Calculated properties

Within r2SCAN+rVV10, C₁₀H₉ClN₂O in #2 is found to have a nearest neighbours (C–Cl) of 1.74 Å.
ScMgSn in #139 was studied in r2SCAN meta-GGA, where its nearest neighbours (Sc–Sn) equals 2.95 Å and its nearest neighbours (Mg–Mg) equals 3.00 Å.
Within r2SCAN meta-GGA, Ca₂MgV₂O₈·2H₂O in #2 is found to have a nearest neighbours (O–H) of 0.99 Å, a nearest neighbours (V–O) of 1.68 Å, a nearest neighbours (Mg–O) of 2.03 Å and a nearest neighbours (Ca–O) of 2.36 Å.
Bi₂AsP in #160 was studied in r2SCAN+rVV10, where its nearest neighbours (Bi–P) equals 2.71 Å and its nearest neighbours (Bi–As) equals 2.78 Å.